First-principles data

compound & symmetry & case & theory & electronic density of states at the Fermi energy, N(E$_{F}$) [states/(eV atom)] \\
\hline
Cu & Fm-3m & randomly placed Re atoms on Cu sites, 12.0 per 100 lattice sites & r²SCAN on PBEsol geometries & 0.44 \\